r2SCAN+rVV10+SOC predicts that La3Y3InGa2Ge3 (space group C2) (+3% biaxial strain in the (001) plane) has a density of states N(E) averaged over approximately EF ± 0.4 eV of 0.700 states/eV per atom, a strain energy Es of 20.25 meV/atom and an avg. in-plane stress (+ = tension) of 3.892 GPa. HSE06 hybrid DFT gives AuGeBi (space group P3m1, No. 156) a volume of 24.4 A^3/atom. MACE-MPA-0 (machine-learned potential) predicts that ordered Cd0.5Hg0.25Mg0.25S (space group Pmm2, No. 25) (remark: without LO-TO splitting) has a top zone-centre optical mode of 310 cm⁻¹. r2SCAN meta-GGA gives NaZnSeH (space group R-3m, No. 166) a lowest zone-center optical phonon frequency (negative if imaginary) of 50.67 cm⁻¹, a direction-averaged optical dielectric constant of 4.604, a zero-frequency electronic refractive index (directional average) of 2.146 and a signed birefringence (nε − nω) of -0.263. GGA-PBEsol predicts that Lu2S (space group P4/nmm, No. 129) has a volume of 22.4 A^3/atom. HSE06 hybrid DFT predicts that Ti2VSi3 (space group Amm2, No. 38) has an incompressibility of 162 GPa. GGA-PBEsol predicts that Ga4P2AsSb (space group P3m1) (+2% uniaxial strain along [1-100]) has a strain energy Es of 2.517 meV/atom and a uniaxial normal stress (compression negative) of 1.988 GPa. GGA-PBEsol gives Cs5CuO2Te (space group P4/mmm, No. 123) (remark: doubtful) a static k value of 11.8. HSE06 hybrid DFT gives Na2PbI4 (space group Cmmm) (-2.4% biaxial strain in the (001) plane) a computed lowest direct band-gap energy E_dir of 3.714 eV. GGA-PBEsol gives KNa2CuO2 (space group I4mm, No. 107) a unit cell dimension a of 4.379 angstrom, a unit-cell parameter c of 10.54 angstrom, a crystallographic density Dx of 2.968 g/cm^3 and a nearest-neighbor distance averaged over all atoms of 2.111 angstrom. BEEF-vdW predicts that MgSc2O4 (space group Imma, No. 74) has a volume of 12.2 A^3/atom. GGA-PBEsol predicts that Na3PS4 (space group Pmn21, No. 31) has a static k value of 5.9.